Simulation summary

Compound  Space group  Functional  Incompressibility [GPa]  measured
HfGeO$_{4}$  C2/m, monoclinic  SevenNet-0+D3(BJ) (machine-learned potential)  146  HfGeO4 (I41/a): bulk modulus = 242 GPa